{"compound": "orthorhombic Li2PO2N", "space_group": "No. 36", "system": "hole carriers", "method": "r²SCAN + spin-orbit coupling", "remark": "The holes are so heavy that they may hop rather than move in bands, which the calculation assumes", "Seebeck coefficient at 600 K (doping 1e+18 per cm³) [μV/K]": 891, "Seebeck coefficient at 600 K (doping 1e+19 per cm³) [μV/K]": 693, "Seebeck coefficient at 600 K (doping 1e+20 per cm³) [μV/K]": 494, "Seebeck coefficient at 600 K (doping 1e+21 per cm³) [μV/K]": 297}
{"compound": "trigonal Sn2Mg2CaSr", "space_group": "No. 156", "system": "hole carriers", "method": "HSE06 + spin-orbit coupling", "Seebeck coefficient at 600 K (doping 1e+18 per cm³) [μV/K]": -41, "Seebeck coefficient at 600 K (doping 1e+19 per cm³) [μV/K]": -40, "Seebeck coefficient at 600 K (doping 1e+20 per cm³) [μV/K]": -31, "Seebeck coefficient at 600 K (doping 1e+21 per cm³) [μV/K]": 37}
{"compound": "AgHg2GaS4", "space_group": "I-42m", "system": "holes", "method": "HSE06 + spin-orbit coupling", "Seebeck coefficient at 600 K (doping 1e+18 per cm³) [μV/K]": 704, "Seebeck coefficient at 600 K (doping 1e+19 per cm³) [μV/K]": 506, "Seebeck coefficient at 600 K (doping 1e+20 per cm³) [μV/K]": 312, "Seebeck coefficient at 600 K (doping 1e+21 per cm³) [μV/K]": 142}
{"compound": "K2SO3", "space_group": "P-3m1", "system": "electrons", "method": "r²SCAN + spin-orbit coupling", "Seebeck coefficient at 600 K (doping 1e+18 per cm³) [μV/K]": -753, "Seebeck coefficient at 600 K (doping 1e+19 per cm³) [μV/K]": -555, "Seebeck coefficient at 600 K (doping 1e+20 per cm³) [μV/K]": -358, "Seebeck coefficient at 600 K (doping 1e+21 per cm³) [μV/K]": -170}
{"compound": "tetragonal Zn2OS", "space_group": "No. 122", "system": "n-type conduction", "method": "r²SCAN + spin-orbit coupling", "Seebeck coefficient at 600 K (doping 1e+18 per cm³) [μV/K]": -371, "Seebeck coefficient at 600 K (doping 1e+19 per cm³) [μV/K]": -185, "Seebeck coefficient at 600 K (doping 1e+20 per cm³) [μV/K]": -59}
{"compound": "monoclinic rhodium monosilicide (RhSi)", "space_group": "No. 14", "system": "hole carriers", "method": "r²SCAN + spin-orbit coupling", "remark": "The undoped crystal's own electrons and holes change the coefficient by 10 μV/K or more up to 10²⁰ per cm³ at 300 K, up to 10²¹ at 600 K and up to 10²¹ at 900 K, and the second set's often at heavier doping and lower temperature too. Those values, of which some even have their sign reversed, hang on the overlap, and on giving electrons and holes the same relaxation time. HSE06 gives these bands no gap", "Seebeck coefficient at 600 K (doping 1e+18 per cm³) [μV/K]": -14, "Seebeck coefficient at 600 K (doping 1e+19 per cm³) [μV/K]": -14, "Seebeck coefficient at 600 K (doping 1e+20 per cm³) [μV/K]": -8, "Seebeck coefficient at 600 K (doping 1e+21 per cm³) [μV/K]": 30}
{"compound": "orthorhombic zinc tantalate (ZnTa2O6)", "space_group": "No. 60", "system": "n-type conduction", "method": "HSE06 + spin-orbit coupling", "Seebeck coefficient at 600 K (doping 1e+18 per cm³) [μV/K]": -694, "Seebeck coefficient at 600 K (doping 1e+19 per cm³) [μV/K]": -496, "Seebeck coefficient at 600 K (doping 1e+20 per cm³) [μV/K]": -300, "Seebeck coefficient at 600 K (doping 1e+21 per cm³) [μV/K]": -126}
{"compound": "monoclinic gallium monotelluride", "system": "n-type conduction", "method": "r²SCAN + spin-orbit coupling", "Seebeck coefficient at 600 K (doping 1e+18 per cm³) [μV/K]": -583, "Seebeck coefficient at 600 K (doping 1e+19 per cm³) [μV/K]": -387, "Seebeck coefficient at 600 K (doping 1e+20 per cm³) [μV/K]": -206, "Seebeck coefficient at 600 K (doping 1e+21 per cm³) [μV/K]": -88}